First-principles data

According to PBEsol ΔSCF on r2SCAN+rVV10 geometries, a Cl atom (in BCl2; bonded to B, and to Ru of the surface; one of 2 alike) of the adsorbed product of the step BCl3 → BCl2* + Cl* on bare Ru(0001) (coverage 0.99 per nm²) (remark: not checked against measurements; the product may have lower forms) has a core-level Cl 2p3/2 binding-energy shift (relative to Cl bonded to B in gaseous BCl3, after adding the adsorbate-free surface's work function) of -2.54 eV.
According to PBEsol ΔSCF on r2SCAN+rVV10 geometries, a Cl atom (in ClZr; bonded to Zr) of the adsorbed product of the step O-H* + (O)2ZrCl2* → (O)3ZrCl* + HCl (earlier: ZrCl4 binds at O-H and loses Cl as HCl, then the grafted group loses Cl as HCl to another O-H) on a-SiO2 (4.1 OH/nm²) (at a coverage of 0.69/nm²) (remark: not checked against measurements; one small patch, and a learned potential made the glass; the surface is metastable, as it has a lower form; the product may have lower forms) has a core-level Cl 2p3/2 binding-energy shift (relative to Cl bonded to Zr in gaseous ZrCl4) of -0.97 eV.
At the r2SCAN ΔSCF on r2SCAN+rVV10 geometries level, a Cl atom (bonded to Al of the surface) of reacted GeCl4 (split into Cl3Ge (on Al and O) and Cl (on Al)) on clean α-Al2O3(0001) surface (at a coverage of 0.73/nm²) (remark: not checked against measurements; other products may be lower) shows a core-level Cl 2p3/2 binding-energy shift (relative to Cl bonded to Ge in gaseous GeCl4) of -3.66 eV, an initial-state part of the Cl 2p3/2 shift (relative to Cl bonded to Ge in gaseous GeCl4) of -3.16 eV and a final-state (screening) part of the Cl 2p3/2 shift (relative to Cl bonded to Ge in gaseous GeCl4) of -0.50 eV.
According to r2SCAN ΔSCF on r2SCAN+rVV10 geometries, a Cl atom (in Cl3Si; bonded to Si) of the adsorbed product of the step O-H* + SiCl4 → O-SiCl3* + HCl on hydroxylated m-HfO2(-111) slab with 2.3 singly coordinated and 2.3 bridge-bonded OH groups per nm² of surface (at a coverage of 0.76/nm²) (remark: not checked against measurements; the product may have lower forms) has a core-level Cl 2p3/2 binding-energy shift (relative to Cl bonded to Si in gaseous SiCl4) of -3.27 eV, an initial-state part of the Cl 2p3/2 shift (relative to Cl bonded to Si in gaseous SiCl4) of -2.10 eV and a final-state (screening) part of the Cl 2p3/2 shift (relative to Cl bonded to Si in gaseous SiCl4) of -1.17 eV.